PtVMoSe6 (Cm), sheet, 2 layers by r²SCAN+rVV10+SOC -> density of states within about 0.2 eV of the Fermi level 0.409 states/eV per atom
VHfO4(010) slab (P2/c), 10.2 Å thick by r²SCAN -> net magnetic moment 0.17 μB per atom
ordered LiTa1.75Nb1.25O8 (P1) by r²SCAN+rVV10 -> volume 11.3 Å³ per atom
Ag4In (R-3m), (0001) surface, 11.7 Å film by HSE (remark: doubtful) -> density of states within about 0.2 eV of the Fermi level 0.266 states/eV per atom
AlSiP3(001) slab (Pnma), 12.1 Å thick by WC -> ionization potential 5.01 eV
Al2AuZr2 (P4/mbm), Pd(Au), substitution level 1/8 by AM05 -> density of states within about 0.4 eV of the Fermi level 0.453 states/eV per atom
LaRh2B2N (I4/mmm) by GGA-PBEsol -> density of states within about 0.4 eV of the Fermi level 0.183 states/eV per atom
delta′-dititanium nitride, Na(Ti), substitution level 1/20 by PET-OMat-S (machine-learned potential) -> substitution energy 3.41 eV
Zn5Au2Ir (C2/m), Vac(Au)×, 32-atom supercell by r²SCAN -> density of states within about 0.4 eV of the Fermi level 0.278 states/eV per atom
LaNb2Al4 (I4/mmm), neutral La vacancy, 28-atom cell, from the pure elements by PET-OMat-S (machine-learned potential) -> formation energy 2.81 eV
MnMoV2, (110)-oriented film, t ≈ 8 Å, outermost Mn atoms replaced with Hf by HSE -> work function 4.57 eV
Ni8Te (I4/mmm), (001) surface, 3.6 Å film by GGA-PBEsol -> work function 4.82 eV
Al2AsSb (P3m1), (11-20) surface, 6.3 Å film by vdW-DF3-opt1 -> ionization potential 5.30 eV
GeS2 (germanium disulfide) (P4_2/nmc) by DSH -> calculated widest gap near the Fermi level 2.844 eV, calculated gap between filled and empty levels 2.844 eV [measured: GeS2 (amorphous): optical gap 3.07 eV (298 K, Tauc gap)]
CuMoTiHf (P4mm) by MACE-MPA-0 (machine-learned potential) -> elastic constant C44 43.85 GPa, Poisson's ratio (Hill average) 0.324, longitudinal speed of sound in a polycrystal 4.485 km/s, transverse speed of sound in a polycrystal 2.288 km/s, elastic Debye temperature 299.5 K
Li5CuO4 (C2/m) by evGW@r²SCAN -> calculated band gap 4.59 eV
NpSeO5 (P2_1/m), freestanding sheet, 1 layer thick by HSE06+D3(BJ) -> electron affinity 4.72 eV
HgBa2O2Br2(010) slab (C2/m), 10.6 Å thick by WC -> calculated smallest direct gap 3.089 eV
Ir6WTa (P-6m2), Vac(Ir)× (site 1 of 2), 24-atom supercell by r²SCAN -> density of states within about 0.4 eV of the Fermi level 0.457 states/eV per atom
In2Zr6N (Fm-3m) by r²SCAN+SOC -> density of states within about 0.2 eV of the Fermi level 1.166 states/eV per atom
NiPt5Ge4(010) slab (Amm2), 6.9 Å thick by HISS -> work function 4.98 eV
BiPdCuSe3(010) slab (P2_12_12_1), 4.0 Å thick by HISS -> ionization potential 5.80 eV
Sn5Ge3Si4 (P3m1), Ge(Si)× (site 1 of 4), 36-atom supercell by r²SCAN -> mean outward shift of the defect site's first shell of neighbours 0.036 Å, largest shift of a host atom 0.038 Å
TaSr2NO3 (Cmcm) by r²SCAN (remark: doubtful) -> hole mass (harmonic mean over directions) 0.470 m_e